Simulation summary

ruthenium tetroxide (RuO$_{4}$) (C2/c, #15), +1.5% (100) biaxial strain by rev-vdW-DF2 => strain-induced change in total energy -0.002 meV per atom, mean in-plane stress (negative in compression) 0.312 GPa
BaSrTi2O6 (Pmm2), +2.4% uniaxial strain along [001] by rigid-ion Morse (force field) (remark: doubtful) => strain-induced change in total energy 5.099 meV per atom, axial stress under uniaxial loading (tensile positive) 5.406 GPa
Bi2 Ca1 Mg2 (P$\bar{3}$m1, #164), +1% [1$\bar{1}$00] uniaxial strain by PBEsol+D3 => strain-induced change in total energy 0.563 meV per atom, axial stress under uniaxial loading (tensile positive) 0.617 GPa
CdZnSeTe (R3m), +1.2% biaxial strain in the (10-10) plane by r2SCAN => strain-induced change in total energy 2.070 meV per atom, mean in-plane stress (negative in compression) 0.957 GPa
tungsten disulfide (WS$_{2}$) (P6$_{3}$/mmc, #194), +3% (0001) biaxial strain by PET-OMAD-S+D3(BJ) (machine-learned potential) => strain-induced change in total energy 28.39 meV per atom, mean in-plane stress (negative in compression) 8.744 GPa
Co2Ag3Cu11 (P3m1), -2.4% uniaxial strain along [0001], other dimensions held by EAM (force field) => strain-induced change in total energy 5.560 meV per atom, axial stress under uniaxial loading (tensile positive) -5.840 GPa
InGa3AlSb5 (Imm2), +2.4% biaxial strain in the (001) plane, other dimensions held by MACE-MPA-0 (machine-learned potential) => strain-induced change in total energy 11.02 meV per atom, mean in-plane stress (negative in compression) 2.262 GPa
Ge1 O4 Sn1 (P$\bar{3}$m1, #164), +2% biaxial (0001) strain at constant perpendicular cell length by rVV10 => strain-induced change in total energy 10.70 meV per atom, mean in-plane stress (negative in compression) 6.842 GPa
In2 S1 Se1, 2D form, both in-plane lattice constants changed by +2.4% by MS2 => strain-induced change in total energy 7.437 meV per atom, average in-plane stress (tensile positive) 1.690 N/m
Ag1 Al1 Ta6 (Pm$\bar{3}$, #200), +0.75% (001) biaxial strain by PET-OMat-S (machine-learned potential) => strain-induced change in total energy 2.188 meV per atom, mean in-plane stress (negative in compression) 2.599 GPa
Ge3 O8 Si1 (R$\bar{3}$, #148), -1.2% (0001) biaxial strain by MACE-MPA-0 (machine-learned potential) => strain-induced change in total energy 4.360 meV per atom, mean in-plane stress (negative in compression) -6.887 GPa
Al1 Ga2 O6 Sc1 (P1, #1), +1.5% (100) biaxial strain by PET-OMAD-S+D3(BJ) (machine-learned potential) => strain-induced change in total energy 3.217 meV per atom, mean in-plane stress (negative in compression) 3.143 GPa
Ba6 Ge1 N2 Te1 (P$\bar{6}$m2, #187), +1% biaxial (0001) strain at constant perpendicular cell length by PET-MAD-S 1.6 (machine-learned potential) => strain-induced change in total energy 1.382 meV per atom, mean in-plane stress (negative in compression) 0.668 GPa
CrF2 (P21/c), +0.75% uniaxial strain along [100] by SevenNet-0+D3(BJ) (machine-learned potential) (remark: doubtful: it relaxed to a cell whose proportions differ from the given one's by over 8%) => strain-induced change in total energy 0.037 meV per atom, axial stress under uniaxial loading (tensile positive) 0.145 GPa
Al2 As1 P1 (R3m, #160), -1.5% [11$\bar{2}$0] uniaxial strain by GFN1-xTB (tight binding) => strain-induced change in total energy 1.429 meV per atom, axial stress under uniaxial loading (tensile positive) -1.441 GPa
germanium nitride (Ge$_{3}$N$_{4}$) (P31c, #159), -1% (0001) biaxial strain by r2SCAN => strain-induced change in total energy 3.260 meV per atom, mean in-plane stress (negative in compression) -3.819 GPa
tantalum phosphide (TaP) (I4$_{1}$md, #109), -2.4% [100] uniaxial strain by rSCAN => strain-induced change in total energy 8.194 meV per atom, axial stress under uniaxial loading (tensile positive) -6.903 GPa
C1 Hf1 N2 Ti2 (Imm2, #44), +0.5% [100] uniaxial strain by PET-OMAD-S (machine-learned potential) => strain-induced change in total energy 0.330 meV per atom, axial stress under uniaxial loading (tensile positive) 2.061 GPa
Hf3 Nb1 O8 (I$\bar{4}$2m, #121), -1.5% [001] uniaxial strain by PBE => strain-induced change in total energy 2.358 meV per atom, axial stress under uniaxial loading (tensile positive) -4.144 GPa
Al2 Ga1 In1 O6 (R3, #146), +1.6% (0001) biaxial strain by PBE => strain-induced change in total energy 6.803 meV per atom, mean in-plane stress (negative in compression) 6.968 GPa
GeSn2N4 (P21/m), +3% uniaxial strain along [001] by PBEsol => strain-induced change in total energy 4.848 meV per atom, axial stress under uniaxial loading (tensile positive) 3.590 GPa
quartz-type germanium dioxide, +1.2% (0001) biaxial strain by PBE => strain-induced change in total energy 0.629 meV per atom, mean in-plane stress (negative in compression) 0.783 GPa
2H-silicon carbide (P6$_{3}$mc, #186), +2.4% [1$\bar{1}$00] uniaxial strain by GFN1-xTB (tight binding) => strain-induced change in total energy 7.003 meV per atom, axial stress under uniaxial loading (tensile positive) 8.265 GPa
1T-tin diselenide, +2.4% biaxial (0001) strain at constant perpendicular cell length by revPBE+D3(BJ) => strain-induced change in total energy 11.60 meV per atom, mean in-plane stress (negative in compression) 3.008 GPa
Al4 Mg1 O8 Zn1 (Cm, #8), +1.5% (001) biaxial strain by r2SCAN => strain-induced change in total energy 3.747 meV per atom, mean in-plane stress (negative in compression) 4.343 GPa
Co1 Fe7 (C2/m, #12), +1.5% [001] uniaxial strain by MACE-MPA-0 (machine-learned potential) => strain-induced change in total energy 2.608 meV per atom, axial stress under uniaxial loading (tensile positive) 4.667 GPa
Br1 Cs2 I1 (Fm$\bar{3}$m, #225), +1.6% (001) biaxial strain by PBE => strain-induced change in total energy 1.950 meV per atom, mean in-plane stress (negative in compression) 0.398 GPa
Hg2Zn5S6Se (R3m), -2.25% biaxial strain in the (0001) plane, other dimensions held by Stillinger-Weber (force field) => strain-induced change in total energy 11.76 meV per atom, mean in-plane stress (negative in compression) -3.924 GPa
tetragonal LiH$_{2}$N, [001], [110] shear strain component = +1.5% by PBEsol => strain-induced change in total energy 0.076 meV per atom, shear stress 0.221 GPa
CoCu (Pmm2), +1.5% biaxial strain in the (001) plane by PET-OMat-S (machine-learned potential) => strain-induced change in total energy 4.800 meV per atom, mean in-plane stress (negative in compression) 4.452 GPa
Al1 Ga6 In1 Sb8 (F$\bar{4}$3m, #216), +1% (110) biaxial strain by r2SCAN => strain-induced change in total energy 1.984 meV per atom, mean in-plane stress (negative in compression) 1.089 GPa
WMoSi4 (P4/mmm), +2% uniaxial strain along [110] by PET-OMat-S (machine-learned potential) => strain-induced change in total energy 6.584 meV per atom, axial stress under uniaxial loading (tensile positive) 7.610 GPa